With GGA-PBEsol, we obtain for CuPdCa2P2 (space group P-6m2, No. 187) ((0001) in-plane biaxial strain of +2%) a density of states within about 0.2 eV of the Fermi energy of 0.322 states/eV per atom, a strain energy E_s of 11.02 meV/atom and a mean biaxial stress (tension positive) of 4.576 GPa.

Calculations on AuPd2CuSn2 (space group P3m1) (+1% uniaxial strain along [1-100], other dimensions held) with GAM yield a density of states within about 0.2 eV of the Fermi energy of 0.312 states/eV per atom, a strain energy E_s of 0.779 meV/atom and a uniaxial tensile stress (negative in compression) of 1.751 GPa.

With rev-vdW-DF2, we obtain for Ga4Se4TeS (space group C2/m) a density of states within about 0.2 eV of the Fermi energy of 0.173 states/eV per atom.

With GGA-PBEsol, we obtain for CoV3 (space group Pm-3n, No. 223) (-3% axial strain in the [001] direction) a density of states within about 0.2 eV of the Fermi energy of 0.790 states/eV per atom, a strain energy E_s of 14.25 meV/atom and a uniaxial tensile stress (negative in compression) of -12.62 GPa.

Calculations on Ni2CoRu (space group Imm2, No. 44) with GGA-PBEsol yield a density of states within about 0.2 eV of the Fermi energy of 1.500 states/eV per atom, an average Fermi velocity of 2.192 10⁵ m/s, a spin polarisation in the vicinity of the Fermi level of -11.26 % and a largest single-site spin moment (m_max) of 1.520 μB.

Calculations on AgNbHfMg (space group P4mm, No. 99) with vdW-DF-C09 yield a density of states within about 0.2 eV of the Fermi energy of 0.726 states/eV per atom and an average Fermi velocity of 3.626 10⁵ m/s.

With GGA-PBEsol, we obtain for Mo3Ti4 (space group Cm, No. 8) ((010) in-plane biaxial strain of +1%) a density of states within about 0.2 eV of the Fermi energy of 1.192 states/eV per atom, a strain energy E_s of 2.766 meV/atom and a mean biaxial stress (tension positive) of 2.695 GPa.

With GGA-PBEsol, we obtain for RhAuCs2Cl6 (space group Fm-3m, No. 225) a density of states within about 0.2 eV of the Fermi energy of 0.817 states/eV per atom.

Calculations on NiAuAgIn2 (space group P3m1) (-3% uniaxial strain along [11-20], other dimensions held) with MS0 yield a density of states within about 0.2 eV of the Fermi energy of 0.457 states/eV per atom.

With OFR2, we obtain for W2ZrHfC4 (space group P2/m, No. 10) a density of states within about 0.2 eV of the Fermi energy of 0.278 states/eV per atom.

Calculations on Nb3Mo2Al (space group P4/mmm) with PBEsol+SOC yield a density of states within about 0.2 eV of the Fermi energy of 0.611 states/eV per atom.

With r²SCAN, we obtain for NiCoFe5 (space group R3m, No. 160) a density of states within about 0.2 eV of the Fermi energy of 0.866 states/eV per atom, a spin polarisation in the vicinity of the Fermi level of -69.49 % and a largest single-site spin moment (m_max) of 2.947 μB.